## Y4Ti3O12 (space group R-3)
MACE-MPA-0 (machine-learned potential) results
ΔHf: -3.47 eV atom⁻¹